First-principles data

Within SCAN, cubic NbC (fixed NbN cell) is found to have a density of states within about 0.2 eV of the Fermi energy of 0.343 states/eV per atom and a Fermi velocity averaged over the Fermi surface of 8.617 10⁵ m/s.
W2IrPt in #25 (under uniaxial strain of +3% in the [010] direction, other dimensions fixed) was studied in DFT-r2SCAN, where its density of states within about 0.2 eV of the Fermi energy equals 0.481 states/eV per atom, its Fermi velocity averaged over the Fermi surface equals 5.561 10⁵ m/s, its strain energy equals 25.88 meV/atom and its σ (uniaxial, tension positive) equals 17.77 GPa.